[r2SCAN] Tb2Sn2O7 (space group Fd-3m): max. polar LO freq. = 695 cm^-1
[r2SCAN+U and HSE06] α-MnMoO4-type CrVO4 (space group C2/m): max. polar LO freq. = 1043 cm^-1